DFT results

According to r2SCAN+rVV10, ordered Rb$_{0.5}$Li$_{0.5}$Br (No. 63) has a nearest neighbours (Li–Br) of 2.49 Å and a nearest neighbours (Rb–Br) of 3.43 Å.

At the r2SCAN+SOC level, holes in ZnRh2O4 (Fd-3m) (remark: The undoped crystal's own electrons and holes change the coefficient by 10 μV/K or more up to 10¹⁸ per cm³ at 900 K, and the second set's often at heavier doping and lower temperature too. Those values hang on the gap, and on giving electrons and holes the same relaxation time. r2SCAN usually makes a gap too narrow. HSE06 gives these bands a gap of 2.92 eV) shows a highest power factor over relaxation time (300 K) of 28 ×10¹⁰ W/(m K² s), a highest power factor over relaxation time (600 K) of 35 ×10¹⁰ W/(m K² s) and a highest power factor over relaxation time (900 K) of 31 ×10¹⁰ W/(m K² s).

At the r2SCAN+rVV10 level, Lu2MnSe4 (Fd-3m) (at 600 K) shows a frequency below which heat is carried (50%) of 29 cm-1 and a frequency below which heat is carried (90%) of 72 cm-1.

At the HSE06+SOC level, electrons in orthorhombic CaHfO3 (Pnma) shows a Seebeck coefficient at 300 K (doping 1e+18 per cm³) of -482 μV/K, a Seebeck coefficient at 300 K (doping 1e+19 per cm³) of -289 μV/K, a Seebeck coefficient at 300 K (doping 1e+20 per cm³) of -132 μV/K and a Seebeck coefficient at 300 K (doping 1e+21 per cm³) of -59 μV/K.

At the r2SCAN and HSE06 level, CuF$_5$Sr (No. 15) shows a static dielectric constant of 6.

At the r2SCAN+SOC level, n-type conduction in N$_4$WZn$_3$ (No. 121) shows a Seebeck coefficient at 900 K (doping 1e+18 per cm³) of -706 μV/K, a Seebeck coefficient at 900 K (doping 1e+19 per cm³) of -508 μV/K, a Seebeck coefficient at 900 K (doping 1e+20 per cm³) of -312 μV/K and a Seebeck coefficient at 900 K (doping 1e+21 per cm³) of -131 μV/K.

According to DFT-r2SCAN, Sr2TeF2 (I4/mmm) has a strongest infrared line of 229 cm-1, a strongest infrared line's intensity of 597 km/mol, a total infrared intensity of 1277 km/mol and a highest polar longitudinal frequency of 363 cm-1.

According to DFT-r2SCAN, BaIn2(P2O7)2 (C2/c) has an isochoric specific heat at 298 K of 0.480 J/(g K).